{"formula": "CrRuGa", "sg": "P3m1", "xc": "MS2", "net moment [μB/atom]": 0.9}